First-principles data

formula; space group; system; method; Re solution enthalpy [eV]; Re dissolution enthalpy under solute-saturated conditions [eV]; ΔV per Re atom [Å³]
γ-Nb4N3; -; dilute Re solute; r²SCAN; 1.73; 1.96; -2.7
tetragonal HfTa2N; P4/nmm; dilute Re solute; r²SCAN; -0.90; 0.32; -4.4
Ti2GeSi; P21/m; dilute Re solute; r²SCAN; 0.73; 1.52; -3.3
orthorhombic Ta5Ru6Rh; Immm; dilute Re solute; r²SCAN; -0.35; 0.13; 0.9
AlB2-type ZrB2; P6/mmm; dilute Re solute; r²SCAN; 0.91; 2.29; -6.5